{"formula": "Na3SiTe3", "sg": "P21/c", "xc": "r²SCAN+rVV10", "mean Bader effective charge Q_B of Na [e]": 0.85, "mean Bader effective charge Q_B of Si [e]": 0.76, "mean Bader effective charge Q_B of Te [e]": -1.10}
{"formula": "CaScPt₂Ga₂", "sg": "P-3m1", "xc": "r²SCAN", "L* value": 77, "CIELAB a* (+ red, − green)": 9, "b* coordinate in CIELAB colour space": 7, "CIELAB chroma C*": 11}